Computed values

formula & case & method & remark & result \\
\hline
H transfer to the surface (SiH$_3$CH$_3$* → SiH$_2$CH$_3$* + H*) on the Si-terminated NbSi$_2$(10$\bar{1}$2) slab with a preadsorbed Nb layer of 16.9 atoms nm⁻² & in-plane cell area 1.53 nm² & optB88-vdW//rev-vdW-DF2 & the same calculation in rev-vdW-DF2 missed its lab check on clean surfaces' barriers; the surface itself rearranges; the layer rearranges into a lower form than its reference; an adsorbed state may be short-lived; the layer is metastable; no saddle, as the path falls straight to the products & highest energy on the proposed pathway, referenced to products adsorbed on separate slabs 1.05 eV \\
reaction H2O2* → 2 OH* on Mo(110) precovered with 1.7 PhEt per nm² & 1.75 nm² cell, PhEt: ethylbenzene & rev-vdW-DF2 & this method missed its lab check on clean surfaces' barriers; the search may have missed a lower arrangement of the layer; no saddle, as the path falls straight to the products; a reactant or product has no intact minimum & highest energy on the proposed pathway, referenced to products adsorbed on separate slabs 5.14 eV; barrier along the proposed path, relative to the gas-phase reactant -0.76 eV \\
the reaction O3* → O2* + O* on Ir(111) precovered with 7.8 CO per nm² & 1.03 nm² cell & optB88-vdW//rev-vdW-DF2 & the same calculation in rev-vdW-DF2 missed its lab check on clean surfaces' barriers; the layer rearranges into a higher form than its reference, and a lower one may exist; no saddle, as the path falls straight to the products; the top lies below the separated reactants or products & highest energy on the proposed pathway, referenced to products adsorbed on separate slabs 1.97 eV; barrier along the proposed path, relative to the gas-phase reactant -2.46 eV \\